{"formula": "bare Cu(111) versus methylated amorphous SiO2 (a model of SiOCH), with 2.8 Si-CH3 and 1.4 OH per nm²", "case": "initial uptake of RuO4 after the inhibitor 1,3-dimethylimidazol-2-ylidene (100 Pa; a full layer wherever it stays), precursor at 10 Pa", "xc": "transition-state theory on r²SCAN+rVV10 (no better than guessing on published processes)", "remark": "this method missed its lab check on sticking probabilities; first steps on ideal surfaces, not a film's selectivity; one patch of a glass that a learned potential made; the slab may have a lower form; this approach missed its lab check on selectivity; uptake on Cu(111) may be too high; uptake on SiOCH may be too low", "log10 of the uptake rate on Cu(111) over that on SiOCH (150 °C)": 13.2, "log10 of the uptake rate on Cu(111) over that on SiOCH (250 °C)": 11.5, "log10 of the uptake rate on Cu(111) over that on SiOCH (350 °C)": 10.2}